Task: estimate the r2SCAN meta-GGA result for Ca3Si8P14 (P2_1/c).
Answer: valence-band separation Ev1 − Ev2 0.19 eV

Q: What does r²SCAN+rVV10 give for Ba2HfTe2S2 (I4/mmm)?
A: The valence-band separation Ev1 − Ev2 is 0.08 eV.

Q: What does r2SCAN meta-GGA give for RbNaScF5 (C2/c)?
A: The valence-band separation Ev1 − Ev2 is 0.00 eV.

Q: What does r²SCAN+rVV10 give for BaGeSe3 (Cmce)?
A: The valence-band separation Ev1 − Ev2 is 0.02 eV.

Q: What does r²SCAN+rVV10 give for FrKS (P4/nmm)?
A: The valence-band separation Ev1 − Ev2 is 0.00 eV.

Q: What does r2SCAN meta-GGA give for BiGa2S4 (P4/nnc)?
A: The valence-band separation Ev1 − Ev2 is 0.00 eV.

Q: What does r2SCAN meta-GGA give for CaMg2As2 (P-3m1)?
A: The valence-band separation Ev1 − Ev2 is 0.06 eV.

Q: What does r²SCAN+rVV10 give for C6H10S2 (P2_1/c)?
A: The valence-band separation Ev1 − Ev2 is 0.00 eV.

Q: What does r²SCAN+rVV10 give for AgSeS5 (P-1)?
A: The valence-band separation Ev1 − Ev2 is 0.20 eV.

Q: What does r2SCAN meta-GGA give for KNaZn2P2 (P-3m1)?
A: The valence-band separation Ev1 − Ev2 is 0.00 eV.

Q: What does r2SCAN meta-GGA give for K3Sc(PO4)2 (P-3)?
A: The valence-band separation Ev1 − Ev2 is 0.00 eV.

Task: estimate the r²SCAN+rVV10 result for Ba2Sn3S8 (C2/m).
Answer: valence-band separation Ev1 − Ev2 0.20 eV